First-principles data

crystal; symmetry; case; functional; remark; result
perovskite SrTiO3 with 1 Bi for Sr and 1 Li for Sr in 4 formula units; -; lowest arrangement found, stress-free, space group Pm, pseudocubic axes a ≤ b ≤ c; PBEsol on r²SCAN+rVV10 geometries; not checked against measurements; "mean Born effective charge of O along a -3.04 e; mean Born effective charge of O along b -3.02 e; mean Born effective charge of O along c -2.73 e"
nitrogen replacing a dangling-bond silicon atom back-bonded to three silicon atoms close to the Si(001)–Al2O3 interface; -; 0.9 Å into the Si from interface 1, the upper (001) face of Si against Al2O3; TASK; "one site in one model; one charge is only metastable; the same calculation in HSE06 missed its lab check"; "transition level above valence band of Si (0/-1) 1.56 eV; transition level above valence band of Si (0/-2) 1.35 eV; transition level above valence band of Si (-1/-2) 1.14 eV"
clean InP(001)-2×4 with mixed dimers; -; neutral Zn atom on In's site, 2.77 nm² cell; RPBE//r²SCAN+rVV10; "r2SCAN+rVV10 missed its lab check; includes a rearrangement of the surface"; segregation energy from the sixth atomic layer to the second atomic layer (a fourfold site next to one cation) (negative if favourable) -0.10 eV
aqueous H2O2 oxidation of the Si–H bond in the SiGe model cluster SiH2(GeH3)–H; -; 3 further explicit waters, etchant at 1 mol/L, multistep oxidation; ωB97M-V/SMD//B3LYP-D4; this method missed its lab check; "Gibbs energy of the reactant complex relative to the separated reactants (25 °C) 28.9 kJ/mol; Gibbs energy of the intermediate relative to the separated reactants (adduct, 25 °C) 104.6 kJ/mol; Gibbs energy of the second transition state relative to the separated reactants (H-O forms, Si-H breaks and O-O breaks, 25 °C) 140.3 kJ/mol; Gibbs energy of the product complex relative to the separated reactants (25 °C) -392.0 kJ/mol"
reaction SbFBr2(g) + e⁻ → SbBr2⁻(g) + F(g); -; -; CCSD(T)//ωB97X-D3(BJ); "not checked against measurements; a ground state's spin is unsure"; thermochemical threshold energy at 0 K 2.60 eV
SiH2CH3 on the Si-terminated PtSi(011) surface (axes b < a < c); -; -; rev-vdW-DF2; -; "net Bader charge on the adsorbate 0.23 e; work function change on adsorption (one adsorbate per 1.58 nm²) -0.18 eV; highest harmonic wavenumber of the adsorbate 3022 cm-1"
gas-phase reaction In(OtBu)3 + NH3 → In(NH2)(OtBu)2 + tBuOH; -; -; transition-state theory on ωB97M(2)//PBE0-D3(BJ); "not checked against measurements; the saddle lies below the separated products; the reactants first form a complex; the barrier from the reactants' complex may be much higher"; "log10 of the rate per molecule in s⁻¹ under 100 Pa of the co-reactant (200 °C) 5.9; log10 of the rate per molecule in s⁻¹ under 100 Pa of the co-reactant (300 °C) 5.3; log10 of the rate per molecule in s⁻¹ under 100 Pa of the co-reactant (400 °C) 4.9"
InGaZnO4 in a low-density amorphous state at 5.24 g/cm³; -; O atom (bonded to 1 Ga and 2 Zn at 1.82 to 1.97 Å), defect-free, quenched sample 7; r²SCAN; "such values missed their lab check; a learned potential made the glass"; "quadrupole coupling C_Q of ¹⁷O 4.85 MHz; field-gradient asymmetry η 0.48"
reaction Mo((CH3)3CN)(N(CH3)2)2* → Mo((CH3)3CN)(N(CH3)2)* + N(CH3)2* on Si-terminated hexagonal MoSi2(10-11); -; -; r²SCAN+rVV10//rev-vdW-DF2; this method puts whole depositions too far uphill; reaction energy (each species adsorbed separately) -0.79 eV
the reaction H2O* + Cl* → HCl* + OH* on Rh(111); -; -; r²SCAN+rVV10//rev-vdW-DF2; "the same calculation in rev-vdW-DF2 missed its lab check; only an estimate, as no saddle converged; the slab's lower magnetic state isn't used"; activation barrier from the separately adsorbed reactants 1.59 eV
amorphous In-Ga mixed oxide with a molar In-to-Ga ratio of 1:1; -; "O atom (bonded to 1 In and 2 Ga; 3.80 Å from the defect) at interstitial H (charge -1; as H on metal; nearest metals In at 1.8 Å, Ga at 2.7 Å, In at 2.8 Å, Ga at 2.9 Å and Ga at 3.1 Å)"; r²SCAN; "such values missed their lab check; a learned potential made the glass; usually not the lowest form at this charge"; "quadrupole coupling C_Q of ¹⁷O 6.42 MHz; field-gradient asymmetry η 0.34"
adsorption structure of BCl3 on dehydrated a-SiO2 bearing 1.4 free OH nm⁻² and strained, surface-exposed silicon atoms; -; coverage 0.69 per nm², reacted: split into BCl2 (on O) and Cl (on Si), 1 B-Cl bond opened; RPBE-D3//r²SCAN+rVV10; "the same calculation in r2SCAN+rVV10 missed its lab check; one small patch, and a learned potential made the glass; the surface is metastable, as it has a lower form; other products may be lower"; reactive adsorption energy from the gas (negative if exothermic) -3.14 eV
molecular N2 at an interstitial site in a-In-Ga-O (In:Ga atomic ratio 1:2); -; at a site beside a void where it rests at charge 0 as an N2 molecule, with N bonded to no metal, and N bonded to no metal, Fermi level at the conduction band minimum, against N2 gas; HISS; "a learned potential made the glass; not checked against measurements; without dispersion; one site in one model; includes a lasting rearrangement of the glass"; formation energy (charge 0) 1.68 eV
an isolated pair of neutral Ar and Cs atoms; -; lowest electronic state found, classical scattering by the repulsive part of the potential, by centre-of-mass energy; scalar-relativistic r²SCAN; not checked against measurements; "momentum-transfer cross section (at 100 eV) 5.27 Å²; momentum-transfer cross section (at 300 eV) 3.01 Å²; momentum-transfer cross section (at 1000 eV) 1.45 Å²; momentum-transfer cross section (at 3000 eV) 0.701 Å²"
reaction HCOOH* → HCO* + OH* on Ru(0001) precovered with 1.3 (EtCp) per nm²; -; 1.59 nm² cell; r²SCAN+rVV10//rev-vdW-DF2; the same calculation in rev-vdW-DF2 missed its lab check on clean surfaces' barriers; activation barrier from the adsorbed reactant 0.14 eV
Al adatom on Al-terminated D513 Ni2Al3(10-11); -; ideal cut, lowest-energy termination; RPBE; not checked against measurements; effective formation energy (against the bulk, stoichiometric crystal at 300 °C) 0.11 eV
O2 on a NiSi(010) surface terminated by both Ni and Si atoms (indexed with b < a < c); -; -; detailed balance with unit sticking on optB88-vdW//rev-vdW-DF2; "the same calculation in rev-vdW-DF2 missed its lab check on binding energies; some starts fell apart, so it may be short-lived"; "log10 of the desorption rate constant in s⁻¹ (200 °C) -18.9; log10 of the desorption rate constant in s⁻¹ (300 °C) -12.8; log10 of the desorption rate constant in s⁻¹ (400 °C) -8.5"
free pair of neutral magnesium and vanadium atoms; -; lowest electronic state found, positive if the V end is positive; scalar-relativistic r²SCAN; -; "dipole moment (1.6 Å apart) 1.51 D; dipole moment (1.8 Å apart) 1.99 D; dipole moment (2 Å apart) 1.99 D; dipole moment (2.2 Å apart) 0.72 D; dipole moment (2.4 Å apart) 0.80 D; dipole moment (2.6 Å apart) 0.84 D"
single Mo adatom at a close-packed step of Ir(100); -; -; transition-state theory on PBEsol with r²SCAN+rVV10's prefactor; the same calculation in r2SCAN+rVV10 missed its lab check on barriers; "rate per path of hopping on the terrace (25 °C) 2.3e-11 s⁻¹; rate per path of hopping on the terrace (100 °C) 1.1e-06 s⁻¹; rate per path of hopping on the terrace (250 °C) 0.22 s⁻¹; rate per path of hopping on the terrace (400 °C) 200 s⁻¹"
amorphous In-Ga-Zn-O (In:Ga:Zn = 1:2:1); -; "O atom (bonded to 1 In and 2 Ga; 2.67 Å from the defect) at an O vacancy holding one H (charge -1; as H on metal; the missing O was bonded to 1 In, 2 Ga and 1 Zn; nearest metals Ga at 1.6 Å, In at 1.8 Å, Ga at 2.1 Å, Zn at 2.6 Å and Zn at 3.6 Å)"; HSE06 on r²SCAN geometries; "such values missed their lab check; a learned potential made the glass; metals trap two of the electrons, and in HSE06 such forms are almost never as stable as charge +1"; quadrupole coupling C_Q of ¹⁷O 6.36 MHz
C54 TiSi2(001) / 3 atomic planes of N-terminated rock-salt TiN(111) / bcc Mo(110) junction; -; listed from the bottom up, matched at 7:18:20 surface cells, strained by up to 3.1%, each crystal's close-packed rows turned from the last one's by 15° then 0°, with a the shortest axis and c the longest; r²SCAN; an idealized interface; "interlayer spacing (between the lower TiSi2 and the TiN) 1.61 Å; shortest Si-N distance (between the lower TiSi2 and the TiN) 1.77 Å; shortest Si-Ti distance (between the lower TiSi2 and the TiN) 2.79 Å; shortest Ti-N distance (between the lower TiSi2 and the TiN) 1.94 Å; shortest Ti-Ti distance (between the lower TiSi2 and the TiN) 2.74 Å"
aqueous cleavage of the Si-N bond of Si(OH)3-N(SiH3)2 (a cluster model of silicon nitride) by HO2⁻ (keeping its O-O bond); -; 3 further explicit waters, etchant at 1 mol/L, associative path; ωB97M-V/SMD//B3LYP-D4; this method missed its lab check; "Gibbs energy of the reactant complex relative to the separated reactants (25 °C) -17.1 kJ/mol; Gibbs energy of the first transition state relative to the separated reactants (Si-O forms, 25 °C) 20.4 kJ/mol; Gibbs energy of the first intermediate relative to the separated reactants (adduct, 25 °C) 8.9 kJ/mol; Gibbs energy of the second intermediate relative to the separated reactants (adduct, 25 °C) 52.0 kJ/mol; Gibbs energy of the product complex relative to the separated reactants (25 °C) -22.6 kJ/mol"
organosilicate glass (SiCOH) with one methyl group to three Si (modelled as Si30C10O55H30); -; one Xe atom; transition-state theory on PBE0-D3(BJ) on r²SCAN+rVV10 geometries; "not checked against measurements; the glass is a bond-switching model; uncertain by an order of magnitude or more; a real film may be far more permeable; in some cells the top is approximate, as no saddle converged"; "log10 of the permeability in mol/(m s Pa) (dilute gas, 25 °C, median over 5 cells) -29.1; log10 of the permeability in mol/(m s Pa) (dilute gas, 200 °C, median over 5 cells) -23.6; log10 of the permeability in mol/(m s Pa) (dilute gas, 400 °C, median over 5 cells) -20.8"
Ta; Im-3m; step along [001] on the (110) surface, unreconstructed, one layer high, from the vicinal (210) surface with terraces 7.0 Å wide; GGA-PBEsol; the same calculation in r2SCAN+rVV10 missed its lab check; "step formation energy per period 510 meV; step formation energy per length 155.4 meV/Å"
wurtzite aluminum nitride; -; point defect Si(Al), charge -1, atom: Si with 3 N at 1.80 to 1.82 Å and 2 Al at 2.45 Å, part of the defect; r²SCAN; -; Bader charge of Si (ground state) 1.60 e
a free-standing (11-20) film of 11 cation layers cut from wurtzite (P63mc) ZnO; -; bare; PBEsol on r²SCAN+rVV10 geometries; not checked against measurements; "surface energy (mean of both faces) 1.0 J/m²; energy relative to the bulk wurtzite (P63mc) phase 172.8 meV per cation; magnitude of the difference between its faces' vacuum levels 0.00 eV"
H-covered AlN(0001); -; neutral Ga atom on Al's site, H on three top atoms in four, 1.00 nm² cell; rev-vdW-DF2//r²SCAN+rVV10; r2SCAN+rVV10 missed its lab check; "segregation energy from the fifth atomic layer to the top atomic layer (a covered site) (negative if favourable) -0.63 eV; segregation energy from the fifth atomic layer to the top atomic layer (a threefold site) (negative if favourable) -0.3 eV; segregation energy from the fifth atomic layer to the third atomic layer (negative if favourable) 0.00 eV"
single Si adatom on bare Si(100), with buckled dimers (p(2×2)); -; -; GGA-PBEsol; not checked against measurements; adsorption energy from the free atom (negative if bound) -4.339 eV
amorphous Ga-Zn mixed oxide with a molar Ga-to-Zn ratio of 1:5; -; "Zn atom (bonded to 4 O; 3.09 Å from the defect) at interstitial H (charge +1; as a hydroxyl; nearest metals Ga at 2.3 Å, Zn at 2.6 Å, Ga at 2.7 Å, Zn at 2.9 Å and Zn at 3.1 Å)"; r²SCAN; "such values missed their lab check; a learned potential made the glass"; "quadrupole coupling C_Q of ⁶⁷Zn -22.6 MHz; field-gradient asymmetry η 0.46"
Ge-doped monoclinic Hf0.5Zr0.5O2 (P21/c) with 6.25% of cation sites substituted; -; clamped to the polar phase's (111) plane at -1% biaxial strain, in its own lowest orientation, one quasi-random Hf15Zr15Ge2O64 cell; DFT-LDA; "not checked against measurements; the monoclinic phase is strongly distorted"; energy relative to the polar Pca21 film 7.1 meV per formula unit
cation-deficient wurtzite AlN with 2.08% of cation sites vacant to compensate O on 6.25% of anion sites; -; (0001) film at -1% biaxial strain, Al47N45O3 cell; DFT-LDA; the same calculation in r2SCAN+rVV10 missed its lab check; electromechanical coupling kt² 6.1 %
disordered RuO2 layer on Ru(0001), with 3.8 OH per nm² (a model of ruthenium's native oxide); -; reaction O-H* + MoOF4 → O-MoOF3* + HF, 1.57 nm² cell; RPBE//r²SCAN+rVV10; "not checked against measurements; its electronic state is in doubt; one patch of a glass that a learned potential made"; "reaction energy (from the separated reactants to the adsorbed products) 0.10 eV; reaction energy (from the separated reactants to the separated products) 0.23 eV; reaction energy (from the separated reactants to the separated products, with the surface annealed) 0.03 eV; desorption energy of the gaseous product 0.13 eV"